- SiO2(101) (α-cristobalite, 4.9 single silanols/nm²), band of the antisymmetric deformation of CH3 bonded to N (12 modes per cell) at the reacting site after the step O-SiMe3* + Sn(NMe2)4 → O-Sn(NMe2)3* + SiMe3(NMe2) (earlier: SiMe3(NMe2) binds at O-H and loses NMe2 as HNMe2), simulation cell of 1.6 nm²: r2SCAN+rVV10 (remark: such values missed their lab check in r2SCAN+rVV10; the product may have lower forms) harmonic wavenumber of the band's lowest mode 1456 cm-1, harmonic wavenumber of the band's highest mode 1509 cm-1, harmonic wavenumber (as seen by a field normal to the surface) 1488 cm-1, harmonic wavenumber (as seen by a field parallel to the surface) 1482 cm-1